Calculated properties

InGaZnO4 (amorphous), In atom (bonded to 5 O; to 6 O without the defect; 3.30 Å from the defect) at interstitial H (charge -1; as H on metal; nearest metals In at 1.8 Å, In at 2.0 Å, Ga at 2.7 Å, Zn at 2.7 Å and Zn at 3.0 Å)
functional: HSE06 on r2SCAN geometries
remark: such values missed their lab check, which had only other elements; a learned potential made the glass; usually not the lowest form at this charge; includes a lasting rearrangement of the glass
quadrupole coupling constant C_Q of ¹¹⁵In: -230 MHz